{"compound": "orthorhombic Hf2NTe", "space_group": "Pmm2", "method": "LDA", "volume [Å³/atom]": 16.9}
{"compound": "rhombohedral intermetallic PdNi", "space_group": "R-3m", "system": "-1% (0001) biaxial strain", "method": "WC", "volume [Å³/atom]": 12.6}
{"compound": "orthorhombic intermetallic PtCu", "space_group": "Cmmm", "method": "PBE", "volume [Å³/atom]": 14.2}
{"compound": "orthorhombic titanium niobium nitride Ti2NbN3", "space_group": "Immm", "system": "-2% (100) biaxial strain", "method": "PBE", "volume [Å³/atom]": 9.8}